Calculated properties

[PBEsol+DMFT] NbW3Se5Te3 (space group P1, #1), S substitutional on Se (site 5 of 5), substituted fraction x = 1/10: maximum long-time d-shell magnetic moment in the paramagnetic phase = 0.128 Bohr magnetons, largest instantaneous d-electron local moment = 1.696 Bohr magnetons
[GAM] Ag5Ga4(110) surface (space group I4/mmm, #139), 14.0 Å slab (remark: doubtful: it includes the strain energy of another functional's geometry): surface formation energy = 0.43 J m-2